First-principles data

formula  system  theory  remark  energy to split into adsorbed clusters of 2 and 2 atoms [eV]
a 4-atom Cu cluster on bare Ge(100), with buckled dimers (p(2×2))  lowest form found, unreacted with the surface  rev-vdW-DF2  the same calculation in r2SCAN+rVV10 missed its lab check; may include a change of the surface itself; an atom lies within the surface; includes a change of depth between the clusters; a cluster reacted with the surface in this method  -0.17